At the vdW-DF-cx level, Sr2RhGa in R3m (remark: doubtful) shows a mean Fermi velocity of 4.258 10⁵ m/s. At the mTASK level, V2MoFe in Fm-3m (remark: doubtful) shows a mean Fermi velocity of 2.613 10⁵ m/s. At the mBEEF level, Co3Ni in Pm-3m (remark: doubtful) shows a mean Fermi velocity of 4.087 10⁵ m/s. At the GGA-PBEsol level, hcp Hf in P63/mmc (remark: doubtful) shows a mean Fermi velocity of 3.521 10⁵ m/s. At the optB88-vdW level, ordered Ba0.75Ca0.25 in P4/mmm (remark: doubtful) shows a mean Fermi velocity of 2.000 10⁵ m/s. At the mBEEF level, Hf2FeIn in P4/mmm (remark: doubtful) shows a mean Fermi velocity of 2.809 10⁵ m/s. At the N12 level, Sc2IrPt in P4/mmm shows a mean Fermi velocity of 5.476 10⁵ m/s. At the SOGGA level, GdBi in Fm-3m (remark: doubtful) shows a mean Fermi velocity of 5.013 10⁵ m/s. According to HSE, Y2NiIn in P4/mmm (remark: doubtful) has a mean Fermi velocity of 6.349 10⁵ m/s. At the HSE level, Hf2RuZn in P4/mmm (remark: doubtful) shows a mean Fermi velocity of 5.247 10⁵ m/s. At the GGA-PBEsol level, CsCl-type CaPd (remark: doubtful) shows a mean Fermi velocity of 6.334 10⁵ m/s. At the DFT-LDA level, Sc2RuNi in P4/mmm (remark: doubtful) shows a mean Fermi velocity of 3.731 10⁵ m/s. According to MS-PBEl, MgNbPt2 in P4/mmm (remark: doubtful) has a mean Fermi velocity of 6.090 10⁵ m/s. At the r²SCAN level, Ca2NiCu in R3m (remark: doubtful) shows a mean Fermi velocity of 4.137 10⁵ m/s. According to r²SCAN, TaNbC in P3m1 (remark: doubtful) has a mean Fermi velocity of 3.825 10⁵ m/s. According to GGA-PBEsol, SnTe3 in P4/mmm (remark: doubtful) has a mean Fermi velocity of 10.03 10⁵ m/s.